r²SCAN gives a neutral N monovacancy in NaHf$_{2}$N$_{3}$ (space group Cmcm) (μ_N at the N-rich limit) a ΔE$_{f}$ of 3.1 eV.
r²SCAN predicts that a neutral Sc monovacancy in Sc$_{2}$PdCu (space group P4/mmm) (μ_Sc at the Sc-rich limit) has a ΔE$_{f}$ of 2.2 eV.